DFT results

1. zincblende cadmium oxide: optB88-vdW theoretical gap between filled and empty levels 0.000 eV
2. ordered InP0.25As0.75 (P3m1): PBE+D3(BJ) theoretical gap between filled and empty levels 0.000 eV
3. ordered W0.25Mo0.75Te2 (P-6m2), point defect Sb_Te (site 2 of 4), 12.5% Sb substitution: DFT (PBE) theoretical gap between filled and empty levels 0.000 eV
4. ordered Ga0.625Al0.375Se (P3m1), point defect Sn_Al (site 3 of 3), 1 out of 9: PBE+D3(BJ) theoretical gap between filled and empty levels 0.000 eV
5. ordered In0.75Ga0.25Te0.25Se0.75 (P3m1): vdW-DF2 theoretical gap between filled and empty levels 0.046 eV
6. ordered SnS0.5Se1.5 (P3m1), point defect Nb_Sn (next to 6 Se), 1 out of 8: HSE06 hybrid DFT (remark: doubtful: the step to a band edge, which was taken from another method's bands, may not hold here) theoretical gap between filled and empty levels 0.000 eV
7. In4GaAs5 (R3m), Te substituting for As (site 3 of 5), 1 in 20: PBE+D3(BJ) theoretical gap between filled and empty levels 0.000 eV
8. ordered NaAgSe0.25S0.25Te0.5 (I4mm): DFT (PBEsol) theoretical gap between filled and empty levels 0.093 eV
9. molybdenum dibromide dioxide, point defect Cl_O (site 2 of 2) in a sheet, 25% Cl substitution: HSEsol theoretical gap between filled and empty levels 1.000 eV, net spin moment of the cell 1 μB, largest spin moment on one atom 0.764 μB
10. O1-NiO2 (P-3m1), Cu substituting for Ni, under -0.5% of biaxial strain in the (0001) plane, 1 in 9: HSE06 hybrid DFT theoretical gap between filled and empty levels 0.689 eV, net spin moment of the cell 1 μB, largest spin moment on one atom 0.555 μB
11. SiGe (Imm2), P substituting for Ge (next to 3 Ge and 1 Si), under -1% of biaxial strain in the (001) plane ({10-10} on the underlying hexagonal axes), 1 in 16: DFT (PBEsol) theoretical gap between filled and empty levels 0.000 eV
12. ruthenium diselenide (Pa-3), point defect Sb_Ru, 1 out of 8: r2SCAN meta-GGA theoretical gap between filled and empty levels 0.000 eV